First-principles data

Task: estimate the r2SCAN+rVV10 result for one Ru atom on free-standing monolayer 1H-WS2 with two S vacancies, one in each face and as close as they can be (where it lands, in a periodic sheet of 79 atoms).
Answer: highest filled level relative to the vacuum (on the atom's side) -5.18 eV and lowest empty level relative to the vacuum (on the atom's side) -4.27 eV

Q: What does r2SCAN+rVV10 give for one Ni atom on unsupported monolayer 1H-MoS$_2$ with a 21.8° tilt boundary of pentagon-heptagon pairs, Mo-Mo bonded (landing site, 120 atoms in the sheet supercell) (remark: the cell has a second, opposite boundary)?
A: The highest filled level relative to the vacuum (on the atom's side) is -5.56 eV and the lowest empty level relative to the vacuum (on the atom's side) is -5.43 eV.